gaseous Fe(CO)2(thf), name: dicarbonyl(tetrahydrofuran)iron by ωB97M-V//ωB97X-D3(BJ) (remark: not checked against measurements; spin-contaminated) => adiabatic ionization energy 5.44 eV
gaseous GaMe(iPr-amd), name: (N,N'-diisopropylacetamidinato)(methyl)gallium by ωB97M-V//ωB97X-D3(BJ) (remark: not checked against measurements) => adiabatic ionization energy 4.96 eV
gaseous MoCl4(OH), name: tetrachloro(hydroxo)molybdenum by CCSD(T)//ωB97X-D3(BJ) (remark: not checked against measurements) => adiabatic ionization energy 8.93 eV, vertical electron affinity 3.66 eV, adiabatic electron affinity 4.03 eV, anion vertical detachment energy 4.22 eV
gaseous TiCl2(Me-amd), name: dichloro(N,N'-dimethylacetamidinato)titanium by ωB97M-V//ωB97X-D3(BJ) (remark: not checked against measurements) => adiabatic ionization energy 7.01 eV
gaseous TiCl2(NEtMe), name: dichloro(ethylmethylamido)titanium by CCSD(T)//ωB97X-D3(BJ) (remark: not checked against measurements) => adiabatic ionization energy (the cation is rearranged) 7.19 eV, vertical electron affinity 0.69 eV, adiabatic electron affinity 1.11 eV, anion vertical detachment energy 1.64 eV
gaseous SMe, name: methanethiyl radical by PBE0-D3(BJ)//ωB97X-D3(BJ) (remark: not checked against measurements) => adiabatic ionization energy (the cation is rearranged) 8.01 eV